Calculated properties

rhombohedral Zr₆V₅BiC₂ (R3m, rhombohedral) (middle pair) was studied in optB88-vdW (remark: doubtful: it includes the strain energy of another functional's geometry), where its pair interaction energy (negative = attractive) equals 0.030 eV.
Within r2SCAN+D4, AlIn8As9 (Cm) (middle pair) is found to have a pair interaction energy (negative = attractive) of -0.053 eV.
Within LDA, tetragonal Sr₃Hf₃HO₈ (I4, tetragonal) (far pair) (remark: doubtful: it includes the strain energy of another functional's geometry) is found to have a pair interaction energy (negative = attractive) of -0.146 eV.
Within HSE, Zr9Mo3PdRh5 (P-31m) (middle pair) (remark: doubtful: it includes the strain energy of another functional's geometry) is found to have a pair interaction energy (negative = attractive) of -0.296 eV.
Within WC, trigonal Cd₆Zn₂S₂AsSe₅ (P3m1, trigonal) (far pair) (remark: doubtful: it includes the strain energy of another functional's geometry) is found to have a pair interaction energy (negative = attractive) of 0.047 eV.
tetragonal MgAg₅Bi₂Se₈ (I4̄m2, tetragonal) (far pair) was studied in SG4 (remark: doubtful: it includes the strain energy of another functional's geometry), where its pair interaction energy (negative = attractive) equals -0.021 eV.
triclinic Hf₉Zr₃N₅F (P1, triclinic) (far pair) was studied in GGA-PBEsol (remark: doubtful: the reference from which the result counts may be unsound), where its pair interaction energy (negative = attractive) equals -0.020 eV.
Within r2SCAN+D4, Be6Cd2Zn4Te11Br (Cm) (middle pair) (remark: doubtful: it includes the strain energy of another functional's geometry) is found to have a pair interaction energy (negative = attractive) of -1.262 eV.
orthorhombic Zr₁₀AlSn₅ (Amm2, orthorhombic) (far pair) was studied in HSEsol (remark: doubtful: it includes the strain energy of another functional's geometry), where its pair interaction energy (negative = attractive) equals 0.022 eV.
monoclinic Be₈PO₇ (Cc, monoclinic) (middle pair) was studied in TPSS (remark: doubtful: it includes the strain energy of another functional's geometry), where its pair interaction energy (negative = attractive) equals -1.282 eV.
monoclinic In₄Ga₄SiP₅Sb₂ (Cm, monoclinic) (close pair) was studied in optPBE-vdW (remark: doubtful), where its pair interaction energy (negative = attractive) equals -0.379 eV.
triclinic ordered Mg₂.₅Zn₆.₅Pt₁₀Sn (P1, triclinic) (far pair) was studied in BEEF-vdW (remark: doubtful: it includes the strain energy of another functional's geometry), where its pair interaction energy (negative = attractive) equals 0.151 eV.